With MACE-MPA-0 (machine-learned potential), we obtain for Ba$_4$SbTe$_2$Br in I4/mmm, No. 139 (remark: without LO-TO splitting) a top zone-centre optical mode of 115 cm-1. With DFT-PBEsol, we obtain for LaPd2GeSb in P4/nmm (remark: without LO-TO splitting) a top zone-centre optical mode of 234 cm-1. Calculations on In$_4$Ag$_2$PdLa in R$\bar{3}$m, No. 166 with MACE-MPA-0 (machine-learned potential) (remark: without LO-TO splitting) yield a top zone-centre optical mode of 134 cm-1. With rVV10, we obtain for Co$_2$NbTe$_3$ in P2$_1$/m, No. 11 (remark: without LO-TO splitting) a top zone-centre optical mode of 268 cm-1.